Simulation summary

- InP (P42/mnm), (001) surface, 18.7 Å film: r²SCAN+D3(BJ) surface energy per unit area 0.82 J/m^2; vs lab value: InP (F-43m): surface energy = 0.86 J/m² (single crystal, (110) face, indentation bend fracture)
- Mo3MnAl2C2 (Cm): r2SCAN meta-GGA a-axis length 5.174 Å, lattice constant b 2.986 Å, unit-cell edge length c 13.22 Å, theoretical density 6.841 g/cm^3, mean nearest-neighbour (NN) spacing 2.238 Å, average nearest-neighbor distance around Mn (CN = 3) 1.997 Å
- NbMo4 (Fmmm): GGA-PBEsol bulk modulus B0 258 GPa
- Y2GaSnGe (P21/m): SOGGA DOS within ~0.4 eV of EF 0.533 states/eV per atom
- Ru4PdSi5 (P4/mmm): rMS-RPBEl (remark: doubtful: it includes the strain energy of another functional's geometry) E_f -0.59 eV per atom
- Mn5Si3-type Y5Si3, Ba-on-Y substitution (Ba_Y) (15-fold site), 1 in 20: HSE06 hybrid DFT substitution energy 1.91 eV
- Nb2Sn3S7Se3 (Cm), sheet, 1 layer: SG4 electron affinity (EA) 5.37 eV
- Nb6PdGa (Pm-3), neutral C interstitial defect (C_i), 32-atom cell, from the pure elements: HSE06 hybrid DFT (remark: doubtful: it includes the strain energy of another functional's geometry) formation energy E_f 0.55 eV
- BaPt (P6_3/mmc): HSE06 hybrid DFT (remark: doubtful: it includes the strain energy of another functional's geometry) E_f -0.88 eV per atom
- PtCuZn3 (C2/c): GGA-PBEsol (remark: without LO-TO splitting) highest phonon wavenumber at q = 0 (without LO–TO splitting) 227 cm^-1
- BaCaSn (010) surface (Pnma), 7.9 Å film: r2SCAN meta-GGA ionization potential (IP) 3.12 eV
- PbSnSSe (P2_1/m), Br-on-Se substitution (Br_Se), 1 in 8: r²SCAN+rVV10+SOC (remark: doubtful: it includes the strain energy of another functional's geometry) substitution energy -0.14 eV
- SBN50 (BaSrNb4O12) (P2/m): GGA-PBEsol (remark: doubtful: the cell and its end members may not have kept one structure) mixing energy relative to BaNb2O6 and SrNb2O6 in the Pbam structure 4.134 meV/atom
- HfO2 (Pbcn), (010) surface, 11.4 Å film: GGA-PBEsol ionization potential (IP) 7.00 eV
- TiNbNi2Zn2, (10-10) film, about 15 Å thick, with Pd for the outermost Ni: HSE06 hybrid DFT calculated Eg 0.00 eV
- In2Ga2S3Se (Cm), sheet, 1 layer: rev-vdW-DF2 E_f -0.56 eV per atom